Simulation summary

formula; space group; theory; volume [Å3/atom]
Ag2HgSi; F-43m; PBEsol; 17.8